First-principles data

We ran DFT (r2SCAN) on LaPdSn$_{2}$ (space group Cmcm, orthorhombic) and found that its N(E) within ~0.2 eV of E$_{F}$ is 0.419 states/eV per atom.